Simulation summary

rhombohedral Sr₂Ag₆Zn₃ (space group R3̄c) by r2SCAN => Ag 4d PDOS per atom integrated over occupied states 9.9, DOS-weighted average of E − E_F over occupied Ag 4d states -5.08 eV, Zn 3d PDOS per atom integrated over occupied states 10, DOS-weighted average of E − E_F over occupied Zn 3d states -7.59 eV
TiNi9Zn2 (space group P4/mmm) by r2SCAN => C_abs/V of a small sphere in water (400–700 nm) 13 μm²/μm³, C_abs/V of a small sphere in water (700–1350 nm) 2.7 μm²/μm³
orthorhombic Sr₂ZnMoN₄ (space group Pmmn) by r2SCAN => Mo–N nearest-neighbor distance 1.84 Å, Zn–N nearest-neighbor distance 2.04 Å, Sr–N nearest-neighbor distance 2.51 Å
Hf2TiRh9 (space group P4/mmm) by r2SCAN => bulk modulus B 243 GPa
Pd6BP (space group R-3) by r2SCAN => bulk modulus B 161 GPa
tetragonal Sc₂Rh₅B₂As (space group P4/mbm) by r2SCAN => ΔH_f -0.9 eV atom⁻¹
orthorhombic Ti₃Rh₅ (space group Cmmm) by r2SCAN => shear modulus μ 94.5 GPa, Young's modulus of elasticity 249 GPa, Poisson ratio 0.32, ρ_calc 9.51 g/cm^3, bulk modulus under hydrostatic loading 227 GPa, A_U 0.32
orthorhombic Ni₅GeP₂ (space group Immm) by r2SCAN => imaginary part of the dielectric constant due to interband transitions at 0.5 eV 87, imaginary part of the dielectric constant due to interband transitions at 0.75 eV 55, imaginary part of the dielectric constant due to interband transitions at 1 eV 34, imaginary part of the dielectric constant due to interband transitions at 1.25 eV 27, imaginary part of the dielectric constant due to interband transitions at 1.5 eV 19, imaginary part of the dielectric constant due to interband transitions at 2 eV 15
tetragonal Hf₃Pd (space group P4/mmm) by r2SCAN => elastic constant C11 213 GPa, elastic constant C12 70.0 GPa, elastic constant C13 115 GPa, elastic constant C33 140 GPa, elastic constant C44 79.1 GPa, elastic constant C66 50.4 GPa
monoclinic Ba₂Ag₂In (space group C2/m) by r2SCAN => Ag–Ag nearest-neighbor distance 2.83 Å, Ag–In nearest-neighbor distance 2.89 Å, Ba–Ag nearest-neighbor distance 3.39 Å
hexagonal BaZn₂In₉ (space group P6/mmm) by r2SCAN => ΔH_f -0.1 eV atom⁻¹
hexagonal Hf₉Mo₄B (space group P6₃/mmc) by r2SCAN => C_abs/V of a small sphere in water (400–700 nm) 11 μm²/μm³, C_abs/V of a small sphere in water (700–1350 nm) 3.9 μm²/μm³